Calculated properties

| Compound | Symmetry | Theory | Result |
|---|---|---|---|
| Na3O2H | Ima2, no. 46 | r2SCAN + spin-orbit coupling | valence spin splitting 2 meV; conduction spin splitting 0.00 meV |
| Cr3Sr5F19 | P1, no. 1 | r2SCAN+U | elastic constant (C44) 36.7 GPa; elastic constant (C55) 14.9 GPa; elastic constant (C66) 13.7 GPa; elastic constant (C14) 0.3 GPa; elastic constant (C15) 2.5 GPa; elastic constant (C16) -0.2 GPa |